{"compound": "C13H21ClO4", "space_group": "P-1", "method": "r2SCAN+rVV10", "elastic tensor component C44 [GPa]": 5.5, "elastic tensor component C55 [GPa]": 6.0, "elastic tensor component C66 [GPa]": 10.8, "elastic tensor component C14 [GPa]": -0.9, "elastic tensor component C15 [GPa]": -2.4, "elastic tensor component C16 [GPa]": -3.5}
{"compound": "C12H18MoN6O3", "space_group": "R-3", "method": "r2SCAN+rVV10", "elastic tensor component C15 [GPa]": 4.1}
{"compound": "monoclinic Sr₃Ni₂Sn₃", "space_group": "C2/m", "method": "DFT (r2SCAN)", "elastic tensor component C46 [GPa]": -2.6}
{"compound": "hexagonal HfAuGa", "space_group": "P6̄m2", "method": "DFT (r2SCAN)", "elastic tensor component C11 [GPa]": 258, "elastic tensor component C12 [GPa]": 136, "elastic tensor component C13 [GPa]": 87.8, "elastic tensor component C33 [GPa]": 197, "elastic tensor component C44 [GPa]": 81.4}